Simulation summary

With r2SCAN+rVV10//rev-vdW-DF2, we obtain for an adlayer of atomic Si on Al/Cu-terminated θ-CuAl2(101) (1.41 nm² cell) (remark: not checked against measurements; the surface itself rearranges) an adlayer formation energy per adsorbate at 12.8/nm², with gaseous SiH$_{4}$ and H$_{2}$ as reference states of 0.00 eV and an adlayer formation energy per adsorbate at 14.9/nm², with gaseous SiH$_{4}$ and H$_{2}$ as reference states of 0.01 eV.